First-principles data

r2SCAN with HSE06 band edges run on zinc-blende GeSi, cadmium atom occupying a germanium lattice site (Cd_Ge) finished: (0/1-) acceptor level above the valence band = 0.37 eV, (0/1-) acceptor level below the conduction band = 0.73 eV, (1-/2-) double acceptor level above the valence band = 0.85 eV, (1-/2-) double acceptor level below the conduction band = 0.25 eV
DD-RSH-CAM run on BaSr2O3 (Immm), La on Sr's site finished: (1+/0) donor level above the valence band = 5.39 eV, (1+/0) donor level below the conduction band = 0.00 eV
DFT-HSE06 run on Sr2ZnSbP (No. 11), oxygen atom occupying a phosphorus lattice site (O_P) finished: (1+/0) donor level above the valence band = 0.75 eV, (1+/0) donor level below the conduction band = 0.25 eV, (0/1-) acceptor level above the valence band = 0.90 eV, (0/1-) acceptor level below the conduction band = 0.10 eV
DD-RSH-CAM run on MgZn7O8 (No. 8), oxygen vacancy (V_O), on the 2a site, fractional coordinates 0.28, 0, 0.67 (remark: further charges may be stable) finished: (2+/0) transition level above the valence band = 2.95 eV, (2+/0) transition level below the conduction band = 1.42 eV